* BiInK$_{2}$I$_{5}$Br in P1: HSE calculated bandgap energy 2.01 eV
* zirconium platinum palladium silicide (Zr$_{2}$PtPdSi$_{2}$) in Pmn2$_{1}$: LDA formation energy from the elements -1.18 eV atom⁻¹
* Mn$_{4}$ZnS$_{2}$Te$_{3}$ in R3m: r²SCAN V/N 27.3 Å³/atom
* C$_{2}$HgN$_{2}$S$_{2}$ in C2/m, at p = 0.5 GPa: HSE06+D3 calculated bandgap energy 3.47 eV
* lithium beryllium arsenide (LiBeAs) in P$\bar{6}$m2: r²SCAN formation energy from the elements 0.21 eV atom⁻¹
* Cs2Mg2Au2SeS3 in Cm: HSE calculated bandgap energy 3.09 eV
* SnCdK$_{2}$S$_{3}$Se in Cm: HSE mass per unit volume 3.435 g/cm³, mean nearest-neighbor separation 2.624 angstrom, a 8.043 angstrom, b-axis length 8.152 angstrom, unit-cell parameter c 7.430 angstrom, conventional unit-cell parameter β 105.9 °
* lithium bismuth telluride (LiBiTe$_{2}$) in R$\bar{3}$m: HSE calculated bandgap energy 1.59 eV